Relaxed structures from a DFT study of interstitial N at the C core of the 90° Shockley partial in SiC (F-43m)

They can include metastable forms and reference structures, such as a clean host or a free molecule. Learned potentials proposed many of the starting structures, and made any amorphous part.

The defect in the perfect supercell (C288NSi288, net moment 1 μB), relaxed in r2SCAN:
577
Lattice="16.0065 -15.0911 0 16.0065 15.0911 0 0 0 12.3218" pbc="T T T"
C 16.005 -13.208 0
Si 17.784 -12.576 0
C 12.448 -10.69 0
C 17.783 -10.691 0
Si 14.226 -10.063 0
Si 19.562 -10.06 0
C 8.893 -8.172 0
C 14.225 -8.177 0
C 19.558 -8.174 0
Si 10.671 -7.545 0
Si 16.002 -7.548 0
Si 21.335 -7.541 0
C 10.67 -5.66 0
C 15.998 -5.662 0
C 21.306 -5.655 0
N 26.053 -5.219 0
Si 7.118 -5.028 0
Si 12.447 -5.033 0
Si 17.773 -5.031 0
Si 23.069 -5.019 0
C 28.447 -3.183 0
C 7.116 -3.142 0
C 12.448 -3.147 0
C 17.778 -3.145 0
C 23.102 -3.131 0
Si 3.564 -2.511 0
Si 8.894 -2.515 0
Si 14.226 -2.52 0
Si 19.554 -2.513 0
Si 24.871 -2.471 0
C 3.56 -0.625 0
C 8.893 -0.63 0
C 14.228 -0.636 0
C 19.558 -0.626 0
C 24.882 -0.597 0
C 30.231 -0.636 0
Si 5.338 0.004 0
Si 10.672 -0.006 0
Si 16.005 -0.004 0
Si 21.335 0.007 0
Si 26.671 0.005 0
C 5.338 1.891 0
C 10.674 1.879 0
C 16.008 1.882 0
C 21.339 1.893 0
C 26.674 1.891 0
Si 7.117 2.518 0
Si 12.458 2.494 0
Si 17.785 2.515 0
Si 23.116 2.526 0
Si 28.454 2.515 0
C 7.12 4.408 0
C 12.463 4.372 0
C 17.788 4.401 0
C 23.119 4.41 0
Si 8.901 5.032 0
Si 14.237 5.017 0
Si 19.565 5.033 0
Si 24.898 5.034 0
C 8.927 6.939 0
C 14.245 6.906 0
C 19.569 6.919 0
Si 10.783 7.33 0
Si 16.024 7.544 0
Si 21.346 7.55 0
C 11.181 9.073 0
C 16.04 9.431 0
C 21.349 9.436 0
Si 12.691 10.028 0
Si 17.808 10.062 0
C 17.794 11.949 0
Si 14.23 12.569 0
Si 16.006 15.088 0
Si 15.115 -12.579 1.54
C 15.115 -10.692 1.54
C 20.454 -10.686 1.54
Si 11.559 -10.06 1.54
Si 16.893 -10.063 1.54
C 11.559 -8.175 1.54
C 16.891 -8.177 1.54
C 22.233 -8.167 1.537
Si 8.005 -7.543 1.54
Si 13.336 -7.548 1.54
Si 18.667 -7.546 1.54
Si 24.014 -7.524 1.544
C 8.005 -5.657 1.54
C 13.335 -5.662 1.54
C 18.657 -5.66 1.542
Si 9.783 -5.03 1.54
Si 15.111 -5.034 1.54
Si 20.428 -5.027 1.545
C 4.451 -3.141 1.541
C 9.782 -3.144 1.54
C 15.114 -3.148 1.54
C 20.44 -3.14 1.542
Si 6.228 -2.512 1.541
Si 11.56 -2.518 1.54
Si 16.89 -2.517 1.54
Si 22.216 -2.505 1.546
Si 27.548 -2.526 1.544
C 0.892 -0.628 1.54
C 6.226 -0.626 1.54
C 11.561 -0.633 1.541
C 16.893 -0.631 1.54
C 22.222 -0.619 1.542
C 27.561 -0.633 1.537
Si 2.67 0.002 1.54
Si 8.005 0 1.54
Si 13.341 -0.01 1.541
Si 18.67 0.002 1.54
Si 23.997 0.021 1.545
Si 29.34 -0.004 1.54
C 2.669 1.888 1.54
C 8.005 1.886 1.54
C 13.344 1.873 1.543
C 18.673 1.888 1.54
C 24.003 1.902 1.542
C 29.343 1.883 1.54
Si 4.448 2.518 1.54
Si 9.784 2.508 1.541
Si 15.121 2.508 1.542
Si 20.45 2.52 1.54
Si 25.785 2.52 1.54
C 9.789 4.393 1.542
C 15.124 4.394 1.543
C 20.453 4.406 1.54
C 25.787 4.405 1.54
Si 6.226 5.037 1.54
Si 16.901 5.028 1.542
Si 22.231 5.037 1.54
C 16.906 6.915 1.543
C 22.233 6.922 1.54
Si 18.683 7.547 1.542
C 18.69 9.434 1.544
Si 20.463 10.064 1.542
C 15.129 11.944 1.542
Si 16.905 12.578 1.541
C 23.904 -5.639 1.586
Si 25.605 -4.901 1.606
C 25.734 -3.051 1.586
Si 11.588 4.97 1.566
C 11.615 6.822 1.588
Si 13.376 7.52 1.557
C 13.447 9.413 1.588
Si 15.185 10.056 1.566
C 10.652 9.445 3.013
C 16.005 -13.206 3.08
Si 17.784 -12.576 3.08
C 12.448 -10.69 3.08
C 17.784 -10.69 3.08
Si 14.226 -10.063 3.08
Si 19.562 -10.06 3.08
C 8.893 -8.172 3.08
C 14.225 -8.177 3.081
C 19.558 -8.174 3.08
Si 10.671 -7.545 3.08
Si 16.002 -7.548 3.081
Si 21.335 -7.541 3.081
C 10.67 -5.66 3.08
C 15.998 -5.662 3.081
C 21.298 -5.654 3.097
Si 7.119 -5.027 3.081
Si 12.447 -5.033 3.08
Si 17.772 -5.031 3.082
Si 23.057 -5.017 3.112
C 7.117 -3.141 3.081
C 12.448 -3.147 3.081
C 17.776 -3.145 3.081
C 23.095 -3.126 3.095
C 28.453 -3.147 3.077
Si 3.563 -2.512 3.081
Si 8.894 -2.515 3.081
Si 14.226 -2.52 3.081
Si 19.552 -2.512 3.082
Si 24.865 -2.461 3.112
C 3.559 -0.626 3.081
C 8.893 -0.629 3.081
C 14.229 -0.636 3.082
C 19.557 -0.626 3.081
C 24.879 -0.589 3.097
C 30.233 -0.632 3.08
Si -0.001 -0.001 3.08
Si 5.338 0.003 3.081
Si 10.672 -0.004 3.081
Si 16.005 -0.004 3.081
Si 21.334 0.008 3.082
Si 26.67 0.004 3.081
C 5.337 1.889 3.081
C 10.674 1.881 3.082
C 16.009 1.882 3.081
C 21.338 1.894 3.081
C 26.675 1.89 3.08
Si 7.116 2.518 3.08
Si 12.46 2.492 3.091
Si 17.785 2.515 3.081
Si 23.115 2.527 3.082
Si 28.454 2.515 3.08
C 7.116 4.405 3.08
C 12.469 4.366 3.102
C 17.789 4.401 3.081
C 23.119 4.41 3.081
Si 8.896 5.032 3.079
Si 14.241 5.015 3.09
Si 19.566 5.033 3.081
Si 24.898 5.034 3.081
C 8.894 6.921 3.077
C 14.252 6.901 3.096
C 19.57 6.919 3.082
Si 10.674 7.539 3.059
Si 16.026 7.54 3.09
Si 21.346 7.55 3.081
C 16.048 9.427 3.102
C 21.349 9.436 3.082
Si 12.457 10.061 3.059
Si 17.811 10.061 3.091
C 17.793 11.948 3.082
Si 14.229 12.573 3.079
Si 15.116 -12.578 4.621
C 15.115 -10.692 4.621
C 20.453 -10.687 4.621
Si 11.559 -10.061 4.621
Si 16.894 -10.062 4.621
C 11.559 -8.175 4.621
C 16.891 -8.177 4.621
C 22.229 -8.17 4.62
Si 8.006 -7.542 4.621
Si 13.336 -7.548 4.621
Si 18.668 -7.545 4.622
Si 24.008 -7.541 4.619
C 8.007 -5.656 4.621
C 13.334 -5.662 4.62
C 18.654 -5.659 4.626
C 23.997 -5.652 4.622
Si 9.784 -5.03 4.621
Si 15.109 -5.034 4.62
Si 20.425 -5.026 4.63
Si 25.778 -5.023 4.609
C 4.451 -3.141 4.622
C 9.783 -3.144 4.621
C 15.113 -3.149 4.62
C 20.435 -3.138 4.626
C 25.777 -3.134 4.622
Si 6.228 -2.512 4.621
Si 11.56 -2.518 4.621
Si 16.888 -2.517 4.62
Si 22.21 -2.501 4.629
Si 27.562 -2.515 4.619
C 0.889 -0.63 4.621
C 6.227 -0.626 4.621
C 11.562 -0.632 4.622
C 16.893 -0.632 4.62
C 22.219 -0.615 4.626
C 27.562 -0.629 4.62
Si 2.668 0.001 4.621
Si 8.005 0.002 4.621
Si 13.342 -0.01 4.624
Si 18.669 0.002 4.62
Si 23.995 0.024 4.63
Si 29.342 -0.002 4.62
C 2.668 1.887 4.621
C 8.005 1.889 4.621
C 13.346 1.871 4.628
C 18.674 1.888 4.62
C 24.001 1.905 4.626
C 29.343 1.885 4.621
Si 4.447 2.517 4.621
Si 9.785 2.516 4.621
Si 15.123 2.507 4.624
Si 20.45 2.521 4.62
Si 25.784 2.52 4.622
C 9.785 4.404 4.62
C 15.128 4.392 4.627
C 20.454 4.406 4.62
C 25.787 4.405 4.621
Si 6.225 5.034 4.62
Si 11.566 5.028 4.62
Si 16.904 5.026 4.624
Si 22.231 5.039 4.62
C 11.561 6.923 4.615
C 16.91 6.912 4.627
C 22.234 6.923 4.62
Si 13.344 7.543 4.621
Si 18.685 7.546 4.624
C 13.334 9.43 4.615
C 18.692 9.432 4.628
Si 15.122 10.058 4.62
Si 20.464 10.064 4.624
C 15.117 11.945 4.62
Si 16.898 12.575 4.621
C 16.005 -13.206 6.161
Si 17.784 -12.576 6.161
C 12.448 -10.691 6.161
C 17.784 -10.69 6.161
Si 14.226 -10.063 6.161
Si 19.562 -10.059 6.161
C 8.893 -8.171 6.161
C 14.224 -8.177 6.161
C 19.56 -8.173 6.161
Si 10.671 -7.545 6.161
Si 16.001 -7.548 6.161
Si 21.338 -7.541 6.161
C 10.67 -5.66 6.161
C 15.993 -5.663 6.161
C 21.329 -5.654 6.161
Si 7.121 -5.027 6.161
Si 12.447 -5.033 6.161
Si 17.766 -5.031 6.161
Si 23.11 -5.023 6.161
C 7.117 -3.141 6.161
C 12.448 -3.148 6.161
C 17.773 -3.144 6.161
C 23.107 -3.135 6.161
C 28.452 -3.145 6.161
Si 3.56 -2.514 6.161
Si 8.895 -2.513 6.161
Si 14.226 -2.522 6.161
Si 19.547 -2.509 6.161
Si 24.888 -2.508 6.161
C 3.558 -0.627 6.161
C 8.894 -0.627 6.161
C 14.23 -0.64 6.161
C 19.554 -0.623 6.161
C 24.889 -0.619 6.161
C 30.232 -0.631 6.161
Si -0.001 -0.001 6.161
Si 5.337 0.003 6.161
Si 10.673 -0.001 6.161
Si 16.006 -0.006 6.161
Si 21.329 0.012 6.161
Si 26.671 0.002 6.161
C 5.337 1.889 6.161
C 10.674 1.886 6.161
C 16.012 1.879 6.161
C 21.336 1.897 6.161
C 26.674 1.888 6.161
Si 7.115 2.518 6.161
Si 12.454 2.51 6.161
Si 17.788 2.513 6.161
Si 23.113 2.533 6.161
Si 28.454 2.514 6.161
C 7.115 4.405 6.161
C 12.454 4.401 6.161
C 17.793 4.398 6.161
C 23.117 4.414 6.161
Si 8.895 5.034 6.161
Si 14.235 5.027 6.161
Si 19.569 5.032 6.161
Si 24.898 5.035 6.161
C 8.892 6.921 6.161
C 14.233 6.914 6.161
C 19.574 6.918 6.161
Si 10.673 7.547 6.161
Si 16.013 7.543 6.161
Si 21.349 7.55 6.161
C 10.665 9.436 6.161
C 16.009 9.43 6.161
C 21.354 9.436 6.161
Si 12.45 10.06 6.161
Si 17.792 10.06 6.161
C 17.787 11.947 6.161
Si 14.226 12.574 6.161
Si 15.116 -12.578 7.701
C 15.115 -10.692 7.701
C 20.453 -10.687 7.702
Si 11.559 -10.061 7.701
Si 16.894 -10.062 7.701
C 11.559 -8.175 7.701
C 16.891 -8.177 7.701
C 22.229 -8.17 7.702
Si 8.006 -7.542 7.702
Si 13.336 -7.548 7.701
Si 18.668 -7.545 7.7
Si 24.008 -7.541 7.703
C 8.007 -5.656 7.702
C 13.334 -5.662 7.702
C 18.654 -5.659 7.696
C 23.997 -5.652 7.7
Si 9.784 -5.03 7.701
Si 15.109 -5.034 7.702
Si 20.425 -5.026 7.692
Si 25.778 -5.023 7.713
C 4.451 -3.141 7.7
C 9.783 -3.144 7.701
C 15.113 -3.149 7.702
C 20.435 -3.138 7.697
C 25.777 -3.134 7.7
Si 6.228 -2.512 7.701
Si 11.56 -2.518 7.701
Si 16.888 -2.517 7.702
Si 22.21 -2.501 7.693
Si 27.562 -2.515 7.703
C 0.889 -0.63 7.701
C 6.227 -0.626 7.701
C 11.562 -0.632 7.7
C 16.893 -0.632 7.702
C 22.219 -0.615 7.697
C 27.562 -0.629 7.702
Si 2.668 0.001 7.701
Si 8.005 0.002 7.701
Si 13.342 -0.01 7.698
Si 18.669 0.002 7.702
Si 23.995 0.024 7.692
Si 29.342 -0.002 7.702
C 2.668 1.887 7.701
C 8.005 1.889 7.701
C 13.346 1.872 7.694
C 18.674 1.888 7.702
C 24.001 1.905 7.696
C 29.343 1.885 7.702
Si 4.447 2.517 7.701
Si 9.785 2.516 7.702
Si 15.123 2.507 7.698
Si 20.45 2.521 7.702
Si 25.784 2.52 7.7
C 9.785 4.404 7.702
C 15.128 4.392 7.695
C 20.454 4.406 7.702
C 25.787 4.405 7.701
Si 6.225 5.034 7.702
Si 11.566 5.028 7.702
Si 16.904 5.026 7.698
Si 22.231 5.039 7.702
C 11.561 6.923 7.707
C 16.91 6.912 7.695
C 22.234 6.923 7.702
Si 13.344 7.543 7.701
Si 18.685 7.546 7.698
C 13.334 9.43 7.707
C 18.692 9.432 7.694
Si 15.122 10.058 7.702
Si 20.464 10.064 7.698
C 15.117 11.945 7.702
Si 16.898 12.575 7.702
C 16.005 -13.206 9.242
Si 17.784 -12.576 9.242
C 12.448 -10.69 9.242
C 17.784 -10.69 9.242
Si 14.226 -10.063 9.242
Si 19.562 -10.06 9.242
C 8.893 -8.172 9.242
C 14.225 -8.177 9.242
C 19.558 -8.174 9.242
Si 10.671 -7.545 9.242
Si 16.002 -7.548 9.241
Si 21.335 -7.541 9.241
C 10.67 -5.66 9.242
C 15.998 -5.662 9.241
C 21.298 -5.654 9.225
Si 7.119 -5.027 9.241
Si 12.447 -5.033 9.242
Si 17.772 -5.031 9.24
Si 23.057 -5.017 9.21
C 7.117 -3.141 9.241
C 12.448 -3.147 9.241
C 17.776 -3.145 9.241
C 23.095 -3.126 9.227
C 28.453 -3.147 9.245
Si 3.563 -2.512 9.241
Si 8.894 -2.515 9.241
Si 14.226 -2.52 9.241
Si 19.552 -2.512 9.24
Si 24.865 -2.461 9.21
C 3.559 -0.626 9.241
C 8.893 -0.629 9.241
C 14.229 -0.636 9.24
C 19.557 -0.626 9.241
C 24.879 -0.589 9.225
C 30.233 -0.632 9.242
Si -0.001 -0.001 9.242
Si 5.337 0.003 9.241
Si 10.672 -0.004 9.241
Si 16.005 -0.004 9.241
Si 21.334 0.008 9.24
Si 26.67 0.004 9.241
C 5.337 1.889 9.242
C 10.674 1.881 9.24
C 16.009 1.882 9.241
C 21.338 1.894 9.241
C 26.675 1.89 9.242
Si 7.116 2.518 9.242
Si 12.46 2.492 9.231
Si 17.786 2.515 9.242
Si 23.115 2.527 9.24
Si 28.454 2.515 9.242
C 7.116 4.405 9.242
C 12.469 4.366 9.22
C 17.789 4.401 9.241
C 23.119 4.41 9.241
Si 8.896 5.032 9.244
Si 14.241 5.015 9.232
Si 19.566 5.033 9.241
Si 24.898 5.034 9.242
C 8.894 6.921 9.245
C 14.252 6.901 9.226
C 19.57 6.919 9.241
Si 16.026 7.54 9.232
Si 21.346 7.55 9.241
C 16.048 9.427 9.22
C 21.349 9.436 9.24
Si 17.811 10.061 9.231
C 17.793 11.948 9.24
Si 14.229 12.573 9.244
Si 10.674 7.539 9.263
C 10.652 9.445 9.309
Si 12.457 10.061 9.263
C 23.904 -5.639 10.736
Si 25.605 -4.901 10.716
C 25.734 -3.051 10.736
C 11.615 6.822 10.734
C 13.447 9.413 10.734
Si 15.115 -12.579 10.782
C 15.115 -10.692 10.782
C 20.454 -10.686 10.782
Si 11.559 -10.06 10.782
Si 16.893 -10.063 10.782
C 11.559 -8.175 10.782
C 16.891 -8.177 10.782
C 22.233 -8.167 10.785
Si 8.005 -7.543 10.782
Si 13.336 -7.548 10.782
Si 18.667 -7.546 10.782
Si 24.014 -7.524 10.778
C 8.005 -5.657 10.782
C 13.335 -5.662 10.782
C 18.657 -5.66 10.78
Si 9.783 -5.03 10.782
Si 15.111 -5.034 10.782
Si 20.428 -5.027 10.777
C 4.451 -3.141 10.781
C 9.782 -3.144 10.782
C 15.114 -3.148 10.782
C 20.44 -3.14 10.78
Si 6.228 -2.512 10.781
Si 11.56 -2.518 10.782
Si 16.89 -2.517 10.782
Si 22.216 -2.505 10.776
Si 27.548 -2.526 10.778
C 0.892 -0.628 10.782
C 6.226 -0.626 10.782
C 11.561 -0.633 10.781
C 16.893 -0.631 10.782
C 22.222 -0.619 10.78
C 27.561 -0.633 10.785
Si 2.67 0.002 10.782
Si 8.005 0 10.782
Si 13.341 -0.01 10.781
Si 18.67 0.002 10.782
Si 23.997 0.021 10.777
Si 29.34 -0.004 10.782
C 2.669 1.888 10.782
C 8.005 1.886 10.782
C 13.344 1.873 10.779
C 18.673 1.888 10.782
C 24.003 1.902 10.78
C 29.343 1.883 10.782
Si 4.448 2.518 10.782
Si 9.784 2.508 10.781
Si 15.121 2.508 10.78
Si 20.45 2.52 10.782
Si 25.785 2.52 10.782
C 9.789 4.393 10.78
C 15.124 4.394 10.779
C 20.453 4.406 10.782
C 25.787 4.405 10.782
Si 6.226 5.037 10.782
Si 11.588 4.97 10.756
Si 16.901 5.028 10.781
Si 22.231 5.037 10.782
C 16.906 6.915 10.779
C 22.233 6.922 10.782
Si 13.376 7.52 10.765
Si 18.683 7.547 10.78
C 18.69 9.434 10.779
Si 15.185 10.056 10.756
Si 20.463 10.064 10.781
C 15.129 11.944 10.78
Si 16.905 12.578 10.781
